r2SCAN+rVV10 gives the reaction OH* + APTES → C9H22NO3Si* + H2O (APTES = (3-aminopropyl)triethoxysilane) on amorphous SiO2 with 4.1×10¹⁴ OH/cm² (simulation cell cross-section 1.45 nm²) (remark: one patch of a glass that a learned potential made; the slab has a lower form) a H-O distance at the transition state (a bond that the reaction forms) of 1.20 Å, a Si-N distance at the transition state (a bond that the reaction forms) of 1.80 Å, a N-H distance at the transition state (a bond that the reaction breaks) of 1.30 Å, a Si-O distance at the transition state (a bond that the reaction breaks) of 2.06 Å and a lower bound on the transition state's imaginary frequency of 1038 cm-1.